First-principles data

According to PBE+U, LuCrO3 [Pnma] has an E_f of -3.25 eV/atom.